Simulation summary

crystal	symmetry	observed	functional	computed minimum direct energy gap [eV]	computed band gap in the presence of spin-orbit coupling [eV]	mass density [g cm⁻³]	energy above the convex hull of competing phases [meV/atom]
orthorhombic As$_2$S$_5$	Pccn, orthorhombic	As2S5 (amorphous): optical gap 2.2 eV (optical absorption edge)	HSE06	3.11	3.10	2.02	44